Task: estimate the DFT-r2SCAN result for B on Ga's site next to B on Ga's site in wurtzite GaN (space group P63mc) (charge +1, C1 symmetry, local vibrational mode: the highest of 13 found about its light atoms) (remark: further local modes may be missing).
Answer: isotope shift of the harmonic wavenumber (¹⁰B in place of ¹¹B at both of the defect's B) 31.6 cm-1